First-principles data

hafnium titanium nitride (Hf2Ti5N7) [#12], ordered C2/m structure with 43% unlike-atom pairs / PET-OMat-S (machine-learned potential) / total energy with respect to the C2/m configuration with 52% unlike-atom pairs -7.876 meV atom⁻¹